DFT results

| formula | space group | system | method | remark | result |
|---|---|---|---|---|---|
| niobium iridium silicide (NbIrSi) | Pnma | conduction-band electrons | r2SCAN + SOC | The undoped crystal's own electrons and holes change the coefficient by 10 μV/K or more up to 10²¹ per cm³ at 300 K, up to 10²¹ at 600 K and up to 10²¹ at 900 K, and the second set's often at heavier doping and lower temperature too. Those values, of which some even have their sign reversed, hang on the overlap, and on giving electrons and holes the same relaxation time. HSE06 gives these bands no gap | peak thermoelectric power factor per relaxation time at 300 K 0.00097 ×10¹⁰ W/(m K² s); peak thermoelectric power factor per relaxation time at 600 K 0.26 ×10¹⁰ W/(m K² s); peak thermoelectric power factor per relaxation time at 900 K 0.82 ×10¹⁰ W/(m K² s) |
| magnesium hafnium nitride (MgHfN<sub>2</sub>) | I4<sub>1</sub>/amd | p-type transport | r2SCAN + SOC | - | maximum PF/τ at 300 K with a Seebeck coefficient of at least 100 μV/K in magnitude 6.1 ×10¹⁰ W/(m K² s); maximum PF/τ at 600 K with a Seebeck coefficient of at least 100 μV/K in magnitude 27 ×10¹⁰ W/(m K² s) |
| diamond-cubic Ge | Fd-3m | electrons | HSE06 + SOC | - | peak thermoelectric power factor per relaxation time at 300 K 16 ×10¹⁰ W/(m K² s); peak thermoelectric power factor per relaxation time at 600 K 60 ×10¹⁰ W/(m K² s); peak thermoelectric power factor per relaxation time at 900 K 120 ×10¹⁰ W/(m K² s) |
| 2H-BaNiO3 | P63/mmc | holes | r2SCAN+U + SOC | - | peak thermoelectric power factor per relaxation time at 300 K 21 ×10¹⁰ W/(m K² s); peak thermoelectric power factor per relaxation time at 600 K 42 ×10¹⁰ W/(m K² s); peak thermoelectric power factor per relaxation time at 900 K 49 ×10¹⁰ W/(m K² s) |
| intermetallic Ba<sub>2</sub>AgBi | Fm-3m | conduction-band electrons | HSE06 + SOC | - | peak thermoelectric power factor per relaxation time at 300 K 20 ×10¹⁰ W/(m K² s); peak thermoelectric power factor per relaxation time at 600 K 49 ×10¹⁰ W/(m K² s); peak thermoelectric power factor per relaxation time at 900 K 71 ×10¹⁰ W/(m K² s) |
| Sr2CaIn2As4 | C2/m | electrons | HSE06 + SOC | - | maximum PF/τ at 300 K with a Seebeck coefficient of at least 100 μV/K in magnitude 4.9 ×10¹⁰ W/(m K² s) |
| BiSiSe3 | R-3 | holes | HSE06 + SOC | - | maximum PF/τ at 600 K with a Seebeck coefficient of at least 100 μV/K in magnitude 11 ×10¹⁰ W/(m K² s) |
| hafnium niobium oxide (HfNb<sub>3</sub>O<sub>6</sub>) | R-3 | p-type transport | HSE06 + SOC | - | peak thermoelectric power factor per relaxation time at 300 K 7.4 ×10¹⁰ W/(m K² s); peak thermoelectric power factor per relaxation time at 600 K 13 ×10¹⁰ W/(m K² s); peak thermoelectric power factor per relaxation time at 900 K 14 ×10¹⁰ W/(m K² s) |
| CuGe2P3 | Cc | electrons | r2SCAN + SOC | The undoped crystal's own electrons and holes change the coefficient by 10 μV/K or more up to 10¹⁸ per cm³ at 300 K, up to 10¹⁹ at 600 K and up to 10²⁰ at 900 K, and the second set's often at heavier doping and lower temperature too. Those values hang on the gap, and on giving electrons and holes the same relaxation time. r2SCAN usually makes a gap too narrow. HSE06 gives these bands a gap of 0.64 eV | peak thermoelectric power factor per relaxation time at 300 K 10 ×10¹⁰ W/(m K² s); peak thermoelectric power factor per relaxation time at 600 K 40 ×10¹⁰ W/(m K² s); peak thermoelectric power factor per relaxation time at 900 K 76 ×10¹⁰ W/(m K² s) |
| RhAsTe | P2<sub>1</sub>3 | p-type transport | HSE06 + SOC | - | maximum PF/τ at 300 K with a Seebeck coefficient of at least 100 μV/K in magnitude 23 ×10¹⁰ W/(m K² s) |
| Al<sub>2</sub>GeO | I-42d | conduction-band electrons | r2SCAN + SOC | The undoped crystal's own electrons and holes change the coefficient by 10 μV/K or more up to 10²⁰ per cm³ at 300 K, up to 10²⁰ at 600 K and up to 10²⁰ at 900 K, and the second set's often at heavier doping and lower temperature too. Those values, of which some even have their sign reversed, hang on the overlap, and on giving electrons and holes the same relaxation time. r2SCAN can close a real gap. HSE06 gives these bands no gap | peak thermoelectric power factor per relaxation time at 300 K 1.4 ×10¹⁰ W/(m K² s); peak thermoelectric power factor per relaxation time at 600 K 6.1 ×10¹⁰ W/(m K² s); peak thermoelectric power factor per relaxation time at 900 K 13 ×10¹⁰ W/(m K² s) |
| Nb2Ru3Si2 | R3m | holes | HSE06 + SOC | - | maximum PF/τ at 300 K with a Seebeck coefficient of at least 100 μV/K in magnitude 11 ×10¹⁰ W/(m K² s) |
| Ag<sub>3</sub>SiP<sub>7</sub> | P2<sub>1</sub>/m | conduction-band electrons | HSE06 + SOC | - | maximum PF/τ at 300 K with a Seebeck coefficient of at least 100 μV/K in magnitude 8.1 ×10¹⁰ W/(m K² s) |
| Sc2Te3 | P-31c | holes | HSE06 + SOC | - | peak thermoelectric power factor per relaxation time at 300 K 3.5 ×10¹⁰ W/(m K² s); peak thermoelectric power factor per relaxation time at 600 K 10 ×10¹⁰ W/(m K² s); peak thermoelectric power factor per relaxation time at 900 K 18 ×10¹⁰ W/(m K² s) |
| ZnCaAsF | P4/nmm | conduction-band electrons | HSE06 + SOC | - | maximum PF/τ at 300 K with a Seebeck coefficient of at least 100 μV/K in magnitude 10 ×10¹⁰ W/(m K² s) |
| lithium holmium germanide (LiHoGe) | P-62m | p-type transport | r2SCAN + SOC | The undoped crystal's own electrons and holes change the coefficient by 10 μV/K or more up to 10²⁰ per cm³ at 300 K, up to 10²⁰ at 600 K and up to 10²¹ at 900 K, and the second set's often at heavier doping and lower temperature too. Those values, of which some even have their sign reversed, hang on the overlap, and on giving electrons and holes the same relaxation time. r2SCAN can close a real gap. In the DFT code and without spin-orbit coupling, HSE06 gives these bands no gap | peak thermoelectric power factor per relaxation time at 300 K 8.7 ×10¹⁰ W/(m K² s); peak thermoelectric power factor per relaxation time at 600 K 17 ×10¹⁰ W/(m K² s); peak thermoelectric power factor per relaxation time at 900 K 31 ×10¹⁰ W/(m K² s) |